Relaxed structures from a DFT study of SiH4 adsorbed on Co/Si-terminated CoSi(100) precovered with 1.9 (Cp) per nm²

They can include metastable forms and reference structures, such as a clean host or a free molecule. Learned potentials proposed many of the starting structures, and made any amorphous part.

A slab (C15Co64H19Si65), relaxed in rev-vdW-DF2 with the first 64 atoms held:
163
Lattice="12.4992 0 0 0 12.4992 0 0 0 27.5" pbc="T T F"
Co 0 2.219 6
Co 6.25 2.219 6
Co 3.125 5.344 6
Co 9.374 5.344 6
Co 0 8.469 6
Co 6.25 8.469 6
Co 3.125 11.594 6
Co 9.374 11.594 6
Si 0.983 0 6.055
Si 7.232 0 6.055
Si 4.107 3.125 6.055
Si 10.357 3.125 6.055
Si 0.983 6.25 6.055
Si 7.232 6.25 6.055
Si 4.107 9.374 6.055
Si 10.357 9.374 6.055
Si 4.687 0.58 6.874
Si 10.937 0.58 6.874
Co 2.468 1.562 6.929
Co 8.718 1.562 6.929
Si 1.562 3.704 6.874
Si 7.812 3.704 6.874
Co 5.593 4.687 6.929
Co 11.842 4.687 6.929
Si 4.687 6.829 6.874
Si 10.937 6.829 6.874
Co 2.468 7.812 6.929
Co 8.718 7.812 6.929
Si 1.562 9.954 6.874
Si 7.812 9.954 6.874
Co 5.593 10.937 6.929
Co 11.842 10.937 6.929
Co 4.687 2.468 8.21
Co 10.937 2.468 8.21
Co 1.562 5.593 8.21
Co 7.812 5.593 8.21
Co 4.687 8.718 8.21
Co 10.937 8.718 8.21
Co 1.562 11.842 8.21
Co 7.812 11.842 8.21
Si 0.58 1.562 8.264
Si 6.829 1.562 8.264
Si 3.704 4.687 8.264
Si 9.954 4.687 8.264
Si 0.58 7.812 8.264
Si 6.829 7.812 8.264
Si 3.704 10.937 8.264
Si 9.954 10.937 8.264
Co 5.344 0 9.138
Co 11.594 0 9.138
Si 3.125 0.983 9.084
Si 9.374 0.983 9.084
Co 2.219 3.125 9.138
Co 8.469 3.125 9.138
Si 0 4.107 9.084
Si 6.25 4.107 9.084
Co 5.344 6.25 9.138
Co 11.594 6.25 9.138
Si 3.125 7.232 9.084
Si 9.374 7.232 9.084
Co 2.219 9.374 9.138
Co 8.469 9.374 9.138
Si 0 10.357 9.084
Si 6.25 10.357 9.084
Co 0.012 2.221 10.424
Co 6.262 2.213 10.42
Co 3.138 5.34 10.424
Co 9.388 5.346 10.421
Co 0.016 8.474 10.424
Co 6.262 8.477 10.428
Co 3.147 11.595 10.422
Co 9.401 11.598 10.424
Si 0.986 -0.001 10.488
Si 7.238 0.008 10.486
Si 4.107 3.111 10.489
Si 10.357 3.114 10.489
Si 0.983 6.253 10.483
Si 7.233 6.251 10.492
Si 4.113 9.375 10.494
Si 10.364 9.366 10.49
Si 4.703 0.553 11.347
Co 2.473 1.523 11.32
Co 8.724 1.536 11.319
Si 1.567 3.696 11.285
Si 7.806 3.703 11.286
Co 5.603 4.662 11.301
Co 11.843 4.676 11.331
Si 4.694 6.818 11.307
Si 10.954 6.801 11.348
Co 2.485 7.778 11.299
Co 8.729 7.778 11.318
Si 1.579 9.934 11.298
Si 7.829 9.953 11.284
Co 5.61 10.937 11.338
Co 11.861 10.927 11.341
Si 10.956 0.552 11.353
Co 4.699 2.449 12.586
Co 10.945 2.447 12.588
Co 1.605 5.618 12.592
Co 7.858 5.626 12.608
Co 4.732 8.733 12.612
Co 10.956 8.694 12.586
Co 1.622 11.845 12.594
Co 7.878 11.878 12.592
Si 0.581 1.516 12.848
Si 6.831 1.533 12.849
Si 3.735 4.665 12.85
Si 9.972 4.678 12.816
Si 6.861 7.798 12.85
Si 3.73 10.924 12.825
Si 9.991 10.935 12.825
Si 0.591 7.767 12.858
Co 2.198 3.095 13.35
Co 8.433 3.113 13.355
Si 0.096 4.006 13.444
Si 6.327 4.052 13.448
Co 5.335 6.192 13.411
Co 2.223 9.303 13.392
Co 8.473 9.351 13.351
Si 3.215 7.186 13.464
Si 0.115 10.246 13.46
Si 6.385 10.286 13.451
Si 3.161 0.956 13.582
Si 9.407 0.975 13.589
Co 11.644 6.102 13.552
Si 9.422 7.2 13.586
Co 11.659 12.342 13.56
Co 5.396 12.353 13.555
C 10.707 5.955 15.447
C 4.426 12.203 15.442
C 10.689 12.182 15.435
C 3.341 0.739 15.569
C 9.595 0.707 15.571
H 10.56 4.891 15.632
C 9.578 6.939 15.576
H 4.231 11.147 15.631
H 10.503 11.124 15.619
C 11.923 0.346 15.669
C 5.666 0.359 15.666
C 11.917 6.664 15.675
H 0.385 6.205 15.881
H 0.358 12.333 15.9
H 6.597 12.344 15.898
H 8.637 0.408 16.012
H 2.382 0.453 16.017
C 5.386 1.734 16.047
C 4.036 1.946 16.045
H 8.613 6.611 15.982
C 11.631 1.712 16.076
C 10.279 1.909 16.075
C 11.574 8.019 16.072
C 10.213 8.166 16.076
H 3.539 2.899 16.238
H 6.15 2.478 16.272
H 12.387 2.457 16.328
H 9.763 2.843 16.302
H 12.303 8.791 16.321
H 9.662 9.081 16.301
H 7.073 5.255 17.646
H 7.941 3.035 18.109
Si 7.624 4.363 18.708
H 8.87 4.961 19.262
H 6.615 4.193 19.788
